crystal & symmetry & case & theory & remark & result \\
\hline
Li2MgGeS4 & I-4, No. 82 & Sb_Ge, 1/5 substitution & mTASK & - & total spin moment m_s of the cell 0.992 Bohr magnetons; largest atomic spin magnetic moment 0.143 Bohr magnetons \\
SrMn2Sb2 & P-3m1, No. 164 & Ge_Sb, 1/12 substitution & GGA-PBEsol & doubtful & total spin moment m_s of the cell 0.111 Bohr magnetons; largest atomic spin magnetic moment 3.788 Bohr magnetons \\
beta-trilithium hexafluorovanadate & - & neutral Va_F (site 1 of 9), simulation box of 60 atoms & r²SCAN+rVV10 & - & total spin moment m_s of the cell 13 Bohr magnetons; largest atomic spin magnetic moment 2.039 Bohr magnetons \\
Ti2Pt2GeSi & R3m & neutral Ge vacancy (site 2 of 2), 48-atom cell & r²SCAN+D3(BJ)-ATM & doubtful & total spin moment m_s of the cell 0.222 Bohr magnetons; largest atomic spin magnetic moment 0.076 Bohr magnetons \\
rock-salt CdS & Fm-3m & Sb substituting for Cd, 25% Sb & BLYP & doubtful & total spin moment m_s of the cell 0.119 Bohr magnetons; largest atomic spin magnetic moment 0.045 Bohr magnetons \\
TlCuMnSe2 & I-4m2 & neutral Cu vacancy, 25-atom cell & optB88-vdW & not the ground state & total spin moment m_s of the cell 24 Bohr magnetons; largest atomic spin magnetic moment 4.228 Bohr magnetons \\
CuSiF6 & P-1 & O substituting for F (site 1 of 3), 4.17% O & PBEsol+D3 & doubtful & total spin moment m_s of the cell 1 Bohr magnetons; largest atomic spin magnetic moment 0.743 Bohr magnetons \\
SrTa4O11 & P6322 & Sc substituting for Ta (site 1 of 2), 1 in 8 & LDA & - & total spin moment m_s of the cell 1.973 Bohr magnetons; largest atomic spin magnetic moment 0.131 Bohr magnetons \\
Mg3CdZn2Te6 & P1, No. 1 & Sb_Te (site 5 of 6), 1/24 substitution & optPBE-vdW & - & total spin moment m_s of the cell 0.989 Bohr magnetons; largest atomic spin magnetic moment 0.194 Bohr magnetons \\
Rh9Co2Zn & P4/mmm, No. 123 & neutral Va_Rh (site 1 of 4), simulation box of 48 atoms & HSE & doubtful: the cells may be in different spin or electronic states, so their differences needn't come from the stated change & total spin moment m_s of the cell 28.35 Bohr magnetons \\
Sr2CoNbO6 & Fm-3m & neutral Co-on-Nb antisite, 40-atom cell & GGA-PBEsol & - & total spin moment m_s of the cell 6 Bohr magnetons; largest atomic spin magnetic moment 2.604 Bohr magnetons \\
Rb2PdN2O4Cl2 & Cmce, No. 64 & neutral Cu_i, simulation box of 44 atoms & GGA-PBEsol & doubtful: the cell isn't fully relaxed & total spin moment m_s of the cell 1 Bohr magnetons; largest atomic spin magnetic moment 0.203 Bohr magnetons \\